At the LDA level, V6Mo (space group R-3) (-3% biaxial strain in the (0001) plane) shows a density of states within about 0.2 eV of the Fermi level of 1.389 states/eV per atom.